Computed values

Task: estimate the MACE-MPA-0 (machine-learned potential) result for Sr<sub>2</sub>ZrPbO<sub>6</sub> (Fm-3m, #225).
Answer: polycrystalline longitudinal sound velocity 6.031 km/s, speed of sound (shear waves, polycrystal) 3.255 km/s and Debye characteristic temperature from elastic data 436.6 K

Task: estimate the rigid-ion Morse (force field) result for CoCaCr4O8 (F-43m) (remark: not the ground state).
Answer: polycrystalline longitudinal sound velocity 7.165 km/s, speed of sound (shear waves, polycrystal) 3.179 km/s and Debye characteristic temperature from elastic data 474.3 K

Task: estimate the PET-OMat-S (machine-learned potential) result for ZrCoP (F-43m).
Answer: polycrystalline longitudinal sound velocity 6.615 km/s, speed of sound (shear waves, polycrystal) 3.644 km/s and Debye characteristic temperature from elastic data 486.4 K

Task: estimate the MACE-MPA-0 (machine-learned potential) result for BaSrHfRuO<sub>6</sub> (F-43m, #216).
Answer: polycrystalline longitudinal sound velocity 6.144 km/s, speed of sound (shear waves, polycrystal) 3.325 km/s and Debye characteristic temperature from elastic data 461.4 K